{"formula": "LaRh2TiZn", "sg": "No. 119", "xc": "r²SCAN+rVV10", "near-Fermi-level density of states (DOS, window half-width ≈ 0.2 eV) [states/eV per atom]": 0.615}
{"formula": "TiP-type CMo", "case": "at p = 8 GPa", "xc": "HSE06", "near-Fermi-level density of states (DOS, window half-width ≈ 0.2 eV) [states/eV per atom]": 0.267}
{"formula": "Ag2Al2La", "sg": "No. 139", "case": "at p = 6 GPa", "xc": "PBEsol+SOC", "near-Fermi-level density of states (DOS, window half-width ≈ 0.2 eV) [states/eV per atom]": 0.639}
{"formula": "beta-Sn", "sg": "I41/amd", "case": "+1% uniaxial strain along [001], other dimensions held", "xc": "SCAN", "near-Fermi-level density of states (DOS, window half-width ≈ 0.2 eV) [states/eV per atom]": 0.457, "mean Fermi speed [10⁵ m/s]": 13.15, "E_strained − E_unstrained [meV per atom]": 0.760, "applied uniaxial stress (σ > 0 for tension) [GPa]": 0.874}